First-principles data

Calculations on germanium diffusion by exchange with a vacancy in Hf1 N1 in Fm-3m (at a N lattice site with a paired N vacancy, rich limits bounded by the pure elements or by spontaneously forming vacancies, no competing compounds included) with r2SCAN (remark: this method missed its lab check; diffusion in real samples may be far faster) yield a Q with thermal equilibrium vacancies (Hf-rich limit) of 3.38 eV and a Q with thermal equilibrium vacancies (N-rich limit) of 4.26 eV.
With LAK on r²SCAN geometries, we obtain for an H atom (of a hydroxyl; nearest O at 1.032 and 1.47 Å; its O has Ga at 1.90 Å (which has 4 O), Zn at 1.97 Å (4 O)) at interstitial H (charge +1; as a hydroxyl; nearest metals Ga at 2.3 Å, Zn at 2.3 Å, Ga at 2.7 Å, Ga at 3.0 Å and Ga at 3.6 Å) in amorphous ternary oxide containing gallium and zinc in a mole ratio of 5 to 1 (remark: such values missed their lab check, which had only other elements; a learned potential made the glass) a C_Q (e²qQ/h) of ²H of 0.127 MHz and an EFG tensor asymmetry of 0.19.
Calculations on α-PbO2-type TiO2 with 4 V for Ti and 1 Ti vacancy in 12 formula units (lowest-energy config. found, stress σ = 0, s.g. P1) with HSE06 on r²SCAN+rVV10 geometries (remark: not checked against measurements; the α-PbO2-type cell's phonons weren't tested) yield a calculated energy gap of 3.4 eV.
Calculations on RhCl3F3 + HCl → RhCl4F2 + HF (gas-phase protonolysis) with ωB97X-D3(BJ) (remark: a ground state's spin is unsure; a species has a lower, rearranged form) yield a Δ_rS(298 K, 1 bar) of -13.5 J/(mol K) and a ΔZPE of reaction of 3.8 kJ mol⁻¹.